Formula & Space group & Case & Theory & Remark & Formation energy E$_f$ [eV] \\
\hline
HfMg$_2$O$_4$ & Fd$\bar{3}$m, No. 227 & neutral V$_\text{Mg}$, 28-atom cell, from the pure elements & HSE06 hybrid DFT & doubtful: it includes the strain energy of another functional's geometry & 10.1 \\
Cd6S2Se3Te & P3m1 & neutral Se interstitial, 48-atom cell, from the pure elements & DFT-LDA & doubtful: it includes the strain energy of another functional's geometry & 1.2 \\
CuN$_3$C$_3$H$_4$Cl & P$\bar{1}$, No. 2 & neutral Cu$_\text{i}$, 24-atom cell, from the pure elements & rVV10 & - & 2.5 \\
WNbO$_4$ & I4$_1$md, No. 109 & neutral W$_\text{Nb}$, 36-atom cell, from the pure elements & r2SCAN meta-GGA & - & 2.1 \\
Pd7In3 & C2/m & neutral Pd-on-In antisite (next to 12 Pd), 30-atom cell, Pd-rich & r2SCAN meta-GGA & - & 0.0 \\
Sn$_3$Ta$_2$Se$_{10}$ & P$\bar{3}$m1, No. 164 & neutral Li$_\text{i}$, 45-atom cell, from the pure elements & HSE06+D3(BJ) & doubtful: it includes the strain energy of another functional's geometry & -1.6 \\
HfK$_2$PoO$_6$ & Fm$\bar{3}$m, No. 225 & neutral V$_\text{K}$, 30-atom cell, from the pure elements & r2SCAN meta-GGA & - & 5.2 \\
Zn$_6$Cu$_5$Pd & Cmmm, No. 65 & neutral V$_\text{Cu}$ (site 2 of 3), 36-atom cell, from the pure elements & PET-OMat-S (machine-learned potential) & - & 0.6 \\
Sr$_2$HgPBi & P2$_1$/m, No. 11 & neutral V$_\text{Bi}$, 30-atom cell, from the pure elements & HSE06 hybrid DFT & doubtful: it includes the strain energy of another functional's geometry & 1.8 \\
FeAcNaH$_6$ & P3m1, No. 156 & neutral H$_\text{i}$, 27-atom cell, from the pure elements & DFT-LDA & doubtful: it includes the strain energy of another functional's geometry & 0.1 \\
SrAg2Zn & R3m & neutral Zn vacancy, 32-atom cell, from the pure elements & r2SCAN meta-GGA & doubtful & 0.7 \\
ZnLiCl$_3$ & - & neutral V$_\text{Cl}$ (2-fold site) in a sheet, 40-atom cell, from the pure elements & HSE06 hybrid DFT & doubtful: it includes the strain energy of another functional's geometry & 3.7 \\